Simulation summary

- CaPdBN [P4/nmm], +1% biaxial strain in the (110) plane: r2SCAN+rVV10 calculated band gap Eg 0.00 eV